First-principles data

With r2SCAN meta-GGA, we obtain for Al3As2Sb (I-4m2) (remark: doubtful) a mean electron mass of 0.34 m_e. With r2SCAN+D3(BJ), we obtain for Na3ReO4 (I-42m) a mean electron mass of 2.82 m_e. With optB88-vdW, we obtain for ordered Mg0.5Cd0.5S0.25Te0.75 (Cm) a mean electron mass of 0.14 m_e. Calculations on BeZn3S2Se2 (Cmm2) with GLLB-SC yield a mean electron mass of 0.21 m_e.